Simulation summary

VTiF₆ [P3̄1c] / PBE / energy of formation: -3.11 eV/atom
Pa₂Pb₂Ba₂O₁₁ [Cmmm] / r2SCAN / energy of formation: -2.68 eV/atom